{"compound": "cubic HfPtBa2O6", "space_group": "Fm-3m", "system": "mobile electrons", "method": "HSE06 + SOC", "600 K Seebeck coefficient when doped to 1e+18 carriers per cubic centimeter [μV/K]": -721, "600 K Seebeck coefficient when doped to 1e+19 carriers per cubic centimeter [μV/K]": -522, "600 K Seebeck coefficient when doped to 1e+20 carriers per cubic centimeter [μV/K]": -326, "600 K Seebeck coefficient when doped to 1e+21 carriers per cubic centimeter [μV/K]": -143}
{"compound": "rhombohedral Tl2Rh3S2", "space_group": "R-3m", "method": "PBEsol + SOC", "plasma energy ħω_p [eV]": 2.9, "rms Fermi velocity [×10⁶ m/s]": 0.28, "Allen–Dynes logarithmically averaged phonon energy [meV]": 12, "ħω̄_2 [meV]": 17, "λ⟨ω²⟩ [meV²]": 230, "λ-weighted median phonon energy [meV]": 11}
{"compound": "tetragonal TlIO4", "space_group": "I4_1/a", "system": "hole-type charge carriers", "method": "HSE06 + SOC", "600 K Seebeck coefficient when doped to 1e+18 carriers per cubic centimeter [μV/K]": 800, "600 K Seebeck coefficient when doped to 1e+19 carriers per cubic centimeter [μV/K]": 601, "600 K Seebeck coefficient when doped to 1e+20 carriers per cubic centimeter [μV/K]": 402, "600 K Seebeck coefficient when doped to 1e+21 carriers per cubic centimeter [μV/K]": 200}
{"compound": "wurtz-kesterite SnZnLi2Se4", "method": "r2SCAN", "remark": "signs depend on the cell's orientation", "bare electronic contribution to r11 [pm/V]": 3.64, "bare electronic contribution to r21 [pm/V]": -1.62, "bare electronic contribution to r62 [pm/V]": -1.62, "bare electronic contribution to r31 [pm/V]": -1.38, "bare electronic contribution to r53 [pm/V]": -1.31, "bare electronic contribution to r42 [pm/V]": -0.68}
{"compound": "rhombohedral IrAuSe2", "space_group": "R-3m", "method": "r2SCAN", "formation energy from the elements [eV atom⁻¹]": -0.28}
{"compound": "chalcopyrite ZnSiP2", "space_group": "I-42d", "system": "T = 300 K", "method": "r2SCAN", "lattice thermal conductivity [W/mK]": 28, "lattice thermal conductivity κl in the absence of isotopic disorder [W/mK]": 29, "lattice thermal conductivity at a grain size of 100 nm [W/mK]": 7.3, "phononic thermal diffusivity [mm²/s]": 15, "volumetric heat capacity at constant volume [MJ/(m³ K)]": 1.83, "anharmonic phonon linewidth as a percentage of phonon frequency (weighted by heat capacity)": 0.62}
{"compound": "Lu2O3", "space_group": "Ia-3", "method": "r2SCAN", "phonon contribution to the Helmholtz free energy (T = 50 K) [meV atom⁻¹]": 58, "phonon contribution to the Helmholtz free energy (T = 100 K) [meV atom⁻¹]": 56, "phonon contribution to the Helmholtz free energy (T = 200 K) [meV atom⁻¹]": 45, "phonon contribution to the Helmholtz free energy (T = 298 K) [meV atom⁻¹]": 26, "phonon contribution to the Helmholtz free energy (T = 600 K) [meV atom⁻¹]": -69, "phonon contribution to the Helmholtz free energy (T = 1000 K) [meV atom⁻¹]": -252}
{"compound": "Sr2Ti6O11N2", "space_group": "Cm", "method": "r2SCAN", "remark": "signs depend on the cell's orientation", "piezoelectric strain tensor component d31 [pC/N]": -0.1, "piezoelectric strain tensor component d32 [pC/N]": 0.7, "piezoelectric strain tensor component d33 [pC/N]": 1.5, "piezoelectric strain tensor component d35 [pC/N]": -12.7}